Simulation summary

tetragonal Ga$_{2}$CuPtCa (space group I$\bar{4}$m2, #119), (100) surface, t$_{film}$ = 8.2 Å | DFT-HSE06 | WF 3.6 eV
double perovskite NiMnSc$_{2}$O$_{6}$, (010) surface, t$_{film}$ = 5.3 Å | HISS (remark: not the ground state) | highest spin magnetic moment among all atomic sites 2.687 μB
HP2-SiS$_{2}$, Ni substitutional on Si (NiSi) (site 3 of 3), 1-in-12 replacement | DFT-r2SCAN | computed ε(lowest unoccupied) − ε(highest occupied) 0.535 eV
hexagonal Al$_{3}$RhNb$_{2}$ (space group P6$_{3}$/mmc, #194) | DFT-r2SCAN | formation energy per atom -0.7 eV per atom
Mg2Ir5ZnB2 (space group P4/mbm), neutral B vacancy, 40-atom cell, from the pure elements | DFT-PBEsol | E$_{f}$ 2.4 eV
monoclinic MoOCl$_{3}$ (space group C2, #5) | HISS | computed ε(lowest unoccupied) − ε(highest occupied) 2.452 eV
triclinic Ga$_{2}$ZnS$_{2}$Te$_{2}$ (space group P1, #1) | DFT-HSE06 | volume per atom 26 Å³/atom
rhombohedral AgNi$_{2}$IrO$_{6}$ (space group R3, #146), Co substitutional on Ni (CoNi) (3-fold site), with 25% cobalt | DFT-PBEsol | electronic density of states near the Fermi level (within about 0.4 eV) 0.728 states/eV per atom | near-E$_{F}$ spin polarization -13.96 % | net μ$_{spin}$ per cell 2.974 μB | highest spin magnetic moment among all atomic sites 2.108 μB
cubic Al$_{2}$CuRu (space group Fm$\bar{3}$m, #225), (110) surface, t$_{film}$ = 6.3 Å | r2SCAN+SOC (remark: doubtful: it includes the strain energy of another functional's geometry) | surface energy per unit area 1.6 J/m2
Zr2PdAl2 (space group P4/mbm) | OFR2 | electronic density of states near the Fermi level (within about 0.2 eV) 0.454 states/eV per atom
orthorhombic SnAg$_{5}$ (space group Cmmm, #65), (100) surface, t$_{film}$ = 4.2 Å | DFT-r2SCAN | electronic density of states near the Fermi level (within about 0.2 eV) 0.351 states/eV per atom
orthorhombic Pd$_{3}$Ru$_{3}$Ta$_{2}$ (space group Pmmm, #47), In substitutional on Pd (InPd) (next to 2 Pd, 6 Ru and 4 Ta), 1-in-12 replacement | mBEEF | electronic density of states near the Fermi level (within about 0.4 eV) 0.605 states/eV per atom
tetragonal Au$_{4}$MgBa$_{2}$Si$_{3}$ (space group P$\bar{4}$m2, #115), neutral interstitial N atom ($\mathrm{N_{i}}$), 40-atom cell, μ$_{i}$ = μ$_{i}$(pure element) | r2SCAN+SOC (remark: doubtful: it includes the strain energy of another functional's geometry) | E$_{f}$ -0.1 eV
V4Mo, (0001) film, about 9 Å thick ({111} on the underlying cubic axes), with Ti for the outermost V | DFT-r2SCAN (remark: doubtful) | WF 3.2 eV
tetragonal Al$_{4}$InPSb$_{4}$ (space group I$\bar{4}$, #82) | DFT-r2SCAN | lattice constant a 9.631 Å | unit-cell edge length c 6.102 Å | density ρ 4.347 g/cm^3 | mean nearest-neighbour distance 2.554 Å | minimum interatomic distance 2.415 Å
orthorhombic CrV$_{11}$ (space group Cmmm, #65), (010) surface, t$_{film}$ = 18.8 Å | r2SCAN+rVV10 | electronic density of states near the Fermi level (within about 0.2 eV) 1.517 states/eV per atom